Calculated properties

CoNi2Ga3 [P4/mmm] (at 8 GPa) was studied in DFT (PBEsol), where its lowest optical phonon at the zone centre (negative if imaginary) equals 119.7 cm⁻¹.

orthorhombic SnGe2N4 [Imma] was studied in DFT (PBEsol), where its energy of formation equals 0.04 eV per atom.

Within r2SCAN meta-GGA, WMoSi3C5 [R3m] is found to have a volume of 11.4 Å³ per atom.

HfZrS4 [P2/m] (-3% uniaxial strain along [010], other dimensions held) was studied in r2SCAN+D3(BJ), where its energy relative to the unstrained cell equals 9.922 meV/atom and its uniaxial stress, positive in tension equals -4.794 GPa.